| Crystal | Case | Functional | Remark | Result |
|---|---|---|---|---|
| initially bare monoclinic HfO2(-111), after replacing 3.1 O per nm² by 2 Br each | 1.31 nm² cell | r2SCAN+rVV10 | - | slab VBM vs. vacuum -6.96 eV; conduction band minimum of the slab relative to vacuum -3.71 eV |
| (100) silicon with a 2×1 dimer reconstruction and every dimer atom singly Cl-terminated | etch step (*Si)2(*SiCl)SiCl + HCl(g) → (*Si)2SiCl2 + *SiHCl (HCl breaking the Si-Si dimer bond; biaxially strained by +2%), 1.23 nm² cell | r2SCAN+rVV10 | its k-points omit Γ, so the gap may be too wide | E_HOMO − E_vac of the slab before reaction -6.37 eV; position of the slab's lowest empty level prior to reaction, with the vacuum level set to zero -4.91 eV |
| clean AlN(11-20) | neutral Ga atom on Al's site, 1.07 nm² cell | r2SCAN+rVV10 | its k-points omit Γ, so the gap may be too wide | highest occupied level of the slab (with Ga in the fifth atomic layer, relative to vacuum) -6.13 eV; lowest unoccupied level of the slab (with Ga in the fifth atomic layer, relative to vacuum) -2.07 eV |
| amorphous SiO₂ containing 1.4 free OH per nm² | 1.45 nm² cell | HSE06-D3(BJ)//r2SCAN+rVV10 | one patch of a glass that a learned potential made; the site is in a strained three-membered ring; the surface is metastable, as it has a lower form | slab VBM vs. vacuum -8.77 eV; conduction band minimum of the slab relative to vacuum -1.89 eV |
| NH₂/NH-terminated β-Si₃N₄(0001) (6.0 NH₂/nm², 6.0 NH/nm²) | etch step (*N)2SiF2 + HF(g) + iPrOH(g) → (*N)SiF3 + *NH + CH3(CH(CH3)(OH))(g) (HF breaking the Si-N back bond, with iPrOH as the proton's relay; once the site has reacted with 1 HF; the site also has a dative bond to *NH2), 1.50 nm² cell | r2SCAN+rVV10 | - | E_HOMO − E_vac of the slab before reaction -4.58 eV; position of the slab's lowest empty level prior to reaction, with the vacuum level set to zero -0.71 eV; E_HOMO − E_vac of the slab (after the step, any gaseous product desorbed) -4.53 eV; vacuum-aligned lowest unoccupied level of the product slab, free of gaseous products -0.58 eV |
| bare bixbyite Y₂O₃(111) surface | 1.94 nm² cell | HSE06-D3(BJ)//r2SCAN+rVV10 | - | slab VBM vs. vacuum -6.37 eV; conduction band minimum of the slab relative to vacuum -1.99 eV |
| amorphous InGaZnO₄ (bare surface) | etch step CH2F2(g) → CH2F (on 1 O) + F (on 2 Zn) (CH2F2 breaking its C-F bond), 1.16 nm² cell | r2SCAN+rVV10 | one patch of a glass that a learned potential made | E_HOMO − E_vac of the slab before reaction -7.24 eV; position of the slab's lowest empty level prior to reaction, with the vacuum level set to zero -5.32 eV; change Δp in the outward component of the cell's electric dipole moment from the starting surface to the activated complex 0.09 e Å |
| (100) germanium with a 2×1 dimer reconstruction and every dimer atom singly H-terminated | etch step (*Ge)2(*GeH)GeH + HF(g) → (*Ge)2GeHF + *GeH2 (HF breaking the Ge-Ge dimer bond), 1.28 nm² cell | r2SCAN+rVV10 | its k-points omit Γ, so the gap may be too wide | E_HOMO − E_vac of the slab before reaction -4.92 eV; position of the slab's lowest empty level prior to reaction, with the vacuum level set to zero -3.54 eV |
| 4H-SiC(000-1) surface covered with H atoms | neutral Ge atom on Si's site, 0.98 nm² cell | r2SCAN+rVV10 | its k-points omit Γ, so the gap may be too wide | highest occupied level of the slab (with Ge in the second atomic layer, relative to vacuum) -4.13 eV; lowest unoccupied level of the slab (with Ge in the second atomic layer, relative to vacuum) -1.00 eV; highest occupied level of the slab (with Ge in the fourth atomic layer, relative to vacuum) -4.12 eV; lowest unoccupied level of the slab (with Ge in the fourth atomic layer, relative to vacuum) -0.99 eV |
| pristine (110) facet of GaP | reaction Al(CH3)3(g) → Al(CH3)2* + CH3* (dissociative adsorption; Al(CH3)2 goes to the P atom and CH3 to the Ga atom) at two bonded surface atoms (bare Ga and bare P), 1.25 nm² cell | r2SCAN+rVV10 | its k-points omit Γ, so the gap may be too wide | E_HOMO − E_vac of the slab before the reaction step -5.79 eV; slab ε_LUMO referenced to the vacuum level (before reaction) -3.92 eV |
| HBr-dosed m-ZrO₂(-111), initially clean, at an uptake of 0.8 HBr nm⁻² | 1.33 nm² cell | HSE06//r2SCAN+rVV10 | - | slab VBM vs. vacuum -7.40 eV; conduction band minimum of the slab relative to vacuum -2.54 eV |
| (10-10) face of GaN with one F adsorbed on each topmost Ga site and one H on each topmost N site | etch step *NH + HF(g) → F (on 1 Ga) + *NH-H (HF splitting its H-F bond), 0.99 nm² cell | r2SCAN+rVV10 | - | E_HOMO − E_vac of the slab before reaction -8.09 eV; position of the slab's lowest empty level prior to reaction, with the vacuum level set to zero -5.20 eV; change Δp in the outward component of the cell's electric dipole moment from the starting surface to the activated complex -0.08 e Å |